Crystal & System & Method & Result \\
\hline
aqueous species Ge(C2H4NO2)(OH)5²⁻ & octahedral, singlet, ligand bound by 1 amine N; ligand, in any protonation state: glycinate & ωB97M-V/SMD//B3LYP-D4 with no outer waters & IAO partial charge of Ge 1.64 e; intrinsic atomic orbital charge on the glycinate ligand -0.70 e; mean q_IAO per OH ligand -0.59 e; IAO partial charge of the most positively charged hydrogen atom 0.377 e \\
aqueous species Ge(C3H2O4)(OH)4²⁻ & trigonal bipyramidal, singlet, ligand bound by 1 carboxyl O; ligand, in any protonation state: malonate & ωB97M-V/SMD//B3LYP-D4 with no outer waters & IAO partial charge of Ge 1.71 e; intrinsic atomic orbital charge on the malonate ligand -1.60 e; mean q_IAO per OH ligand -0.53 e; IAO partial charge of the most positively charged hydrogen atom 0.402 e \\